Simulation summary

monoclinic B₃W₄ in C2/m, #12 | MS0 | density of states within about 0.2 eV of the Fermi level 0.428 states/eV per atom
orthorhombic PtPu₂(001) surface in Pnma, #62, 9.2 Å thin film | PBEsol | density of states within about 0.2 eV of the Fermi level 4.302 states/eV per atom | spin polarisation near the Fermi level 89.72 % | largest spin moment on one atom 5.139 μB